DFT results

r2SCAN on HSE06 geometries gives Li on Ga's site next to a vacancy of O in β-Ga2O3 [C2/m] (charge +1, spin 1/2, on the Ga site with 4 O at a mean 1.84 Å and the O site with 3 Ga at a mean 1.91 Å, about C1 symmetry, nucleus: Ga with 4 O at 1.83 to 1.86 Å, 3.32 Å from the atom with the most spin) (remark: the isotropic part lacks core polarization; in a test radical the isotropic part was over 25% off the all-electron value) a Fermi contact term for ⁶⁹Ga of -22.2 MHz and an anisotropic part (A∥ − a_iso)/2 of the ⁶⁹Ga hyperfine interaction of 0.65 MHz.

r2SCAN+rVV10 predicts that Cl2 precursor or reactant on a fluorinated monoclinic ZrO2(-111) surface with 18.0 fluorine atoms per nm² (not dissociated, surface concentration 0.75E14 cm-2) (remark: the surface is metastable, as it has a lower form) has a shortest Cl-Zr bond length between adsorbate and surface of 3.34 Å and a largest Δd(Cl-Cl) on adsorption of 0.003 Å.